DFT results

r2SCAN+rVV10 predicts that a Pca2_1 ZrO2 (111) slab in vacuum (5 cation layers) (polar axis [001], NH occupying surface O sites at a coverage of 4 per 46 Å² on each face) (remark: not checked against measurements) has an interlayer relaxation between cation layers 1 and 2 relative to the bulk (numbered from the positive polar surface) of -1.8 %, an interlayer relaxation between cation layers 2 and 3 relative to the bulk (numbered from the positive polar surface) of 0.7 %, an interlayer relaxation between cation layers 3 and 4 relative to the bulk (numbered from the positive polar surface) of 0.6 % and an interlayer relaxation between cation layers 4 and 5 relative to the bulk (numbered from the positive polar surface) of -3.0 %.
r2SCAN+rVV10 gives an isolated slab with 6 metal-atom layers built from bulk P21/c Hf0.5Zr0.5O2 in the (100) orientation (2×1 slab model, Hf and Zr on alternating atomic planes, nothing adsorbed) (remark: this method missed its lab check) a deviation of the cation interplanar spacing d_1,2 from its bulk value (planes indexed from the surface, averaged over the two film surfaces) of -2.1 %, a deviation of the cation interplanar spacing d_2,3 from its bulk value (planes indexed from the surface, averaged over the two film surfaces) of 0.2 % and a deviation of the cation interplanar spacing d_3,4 from its bulk value (planes indexed from the surface, averaged over the two film surfaces) of -0.3 %.
r2SCAN+rVV10 predicts that the 4-cation-layer free-standing (0001) slab of hexagonal wurtzite GaN (P63mc) ((2×2) surface cell, OH⁻ on the positive face and H⁺ on the negative face, 3 of each added per 35 Å²) (remark: not checked against measurements) has an interlayer relaxation between cation layers 1 and 2 relative to the bulk (numbered from the positive polar surface) of 8.4 %, an interlayer relaxation between cation layers 2 and 3 relative to the bulk (numbered from the positive polar surface) of -0.3 % and an interlayer relaxation between cation layers 3 and 4 relative to the bulk (numbered from the positive polar surface) of 0.2 %.
r2SCAN+rVV10 gives a Pca2_1 HfO2 (100) slab in vacuum (12 cation layers) (polar axis along c, clean surfaces) (remark: this method missed its lab check) a deviation of the cation interplanar spacing d_1,2 from its bulk value (planes indexed from the surface, averaged over the two film surfaces) of 1.3 %, a deviation of the cation interplanar spacing d_2,3 from its bulk value (planes indexed from the surface, averaged over the two film surfaces) of 0.8 %, a deviation of the cation interplanar spacing d_3,4 from its bulk value (planes indexed from the surface, averaged over the two film surfaces) of 0.3 %, a deviation of the cation interplanar spacing d_4,5 from its bulk value (planes indexed from the surface, averaged over the two film surfaces) of 0.1 %, a deviation of the cation interplanar spacing d_5,6 from its bulk value (planes indexed from the surface, averaged over the two film surfaces) of 0.1 % and a deviation of the cation interplanar spacing d_6,7 from its bulk value (planes indexed from the surface, averaged over the two film surfaces) of 0.1 %.
r2SCAN+rVV10 predicts that a free-standing brookite TiO2(100) slab with 6 cation layers (indexing cell: 9.2 × 5.4 × 5.1 Å, surface substitution: 3 O by 2 N, substitutions per face: 1 per 28 Å² cell) (remark: not checked against measurements) has a deviation of the cation interplanar spacing d_1,2 from its bulk value (planes indexed from the surface, averaged over the two film surfaces) of -22.8 %, a deviation of the cation interplanar spacing d_2,3 from its bulk value (planes indexed from the surface, averaged over the two film surfaces) of 2.5 % and a deviation of the cation interplanar spacing d_3,4 from its bulk value (planes indexed from the surface, averaged over the two film surfaces) of 1.0 %.